DFT results

BaTe₂O₆ (#63) by r2SCAN0 -> calculated band gap 4.61 eV